DFT results

[DFT (PBEsol)] α-cristobalite SiO2(101) with 4.9 single silanols per nm², band of the bend of OH bonded to Si (mixed with the Si-O stretch of OH bonded to Si; motion of the slab's own bonds; the lower in wavenumber of 2 such; one mode per cell) at the reacting site before the step O-SiMe3* + HfCl4 → O-HfCl3* + SiMe3Cl (earlier: SiMe3(NMe2) binds at O-H and loses NMe2 as HNMe2), 1.6 nm² cell (remark: not checked against measurements): infrared intensity (per cell, field normal to the surface) = 6.7 km/mol